First-principles data

[r²SCAN] RbTa8C4O2Se6 (P-3m1): density = 7.89 g/cc, energy of cohesion = 6.69 eV atom⁻¹, Fermi-level density of states = 0.215 per eV per atom
[r²SCAN] rhodium phosphate (RhPO4) (#12): density = 5.07 g/cc, E_hull (compound itself excluded from the hull) = 86 meV per atom, energy of cohesion = 5.00 eV atom⁻¹
[r2SCAN+rVV10] zinc-blende tin telluride: density = 4.53 g/cc, energy of cohesion = 2.89 eV atom⁻¹, Fermi-level density of states = 0.112 per eV per atom; vs measured: SnTe (Fm-3m): cohesive energy 568 kJ/mol (heats of formation); SnTe (NaCl structure, Fm-3m): density 6.51 g/cm³
[r2SCAN+U] NaV2O4 (#59): density = 3.76 g/cc, E_hull (compound itself excluded from the hull) = 35 meV per atom
[r2SCAN+U] brownmillerite-type Sr2Fe2O5 (#46): density = 4.98 g/cc
[r²SCAN] CoScO3 (#73): density = 4.60 g/cc, E_hull (compound itself excluded from the hull) = 166 meV per atom, energy of cohesion = 5.88 eV atom⁻¹
[r2SCAN+rVV10] CaCuBi (#194): density = 7.10 g/cc, energy of cohesion = 3.54 eV atom⁻¹, Fermi-level density of states = 0.03 per eV per atom
[r²SCAN] CoNi2CuGa6 (#156): density = 7.92 g/cc, E_hull (compound itself excluded from the hull) = 13 meV per atom, energy of cohesion = 3.78 eV atom⁻¹, Fermi-level density of states = 0.30 per eV per atom
[r²SCAN] Hf2ZrCN2 (#194): density = 11.20 g/cc, E_hull (compound itself excluded from the hull) = 3 meV per atom, energy of cohesion = 7.63 eV atom⁻¹, Fermi-level density of states = 0.14 per eV per atom
[r2SCAN+rVV10] BiSb3Te3 (#166): density = 6.90 g/cc, E_hull (compound itself excluded from the hull) = 6 meV per atom, energy of cohesion = 2.77 eV atom⁻¹, Fermi-level density of states = 0.03 per eV per atom
[r²SCAN] RhIrGe2 (#31): density = 11.88 g/cc, E_hull (compound itself excluded from the hull) = -4 meV per atom, energy of cohesion = 5.54 eV atom⁻¹, Fermi-level density of states = 0.48 per eV per atom
[r2SCAN+rVV10] aluminum monoselenide (AlSe) (#160): density = 3.52 g/cc, E_hull (compound itself excluded from the hull) = 11 meV per atom, energy of cohesion = 4.04 eV atom⁻¹